Crystal & System & Theory & Remark & net Ru gain per ALD cycle at a substrate temperature of 100 °C [atoms/nm²] \\
\hline
thermal ALD of ruthenium films on the Ru(10-11) substrate by sequential exposures to [Ru(acac)3] and Al(CH3)3 & doses: 10 Pa for 2 s then 100 Pa for 10 s, with 5 s purges, acac: acetylacetonate & a mean-field microkinetic model on optB88-vdW//rev-vdW-DF2 (worse than guessing on published processes) & this model missed its lab check; the precursor already loosens a ligand as it lands; the model has no sink for the precursor's carbon, so any that stays limits growth; no growth of Ru, with solid Al2O3 favoured; that may be false, as this functional puts deposition too far uphill & 0.00 \\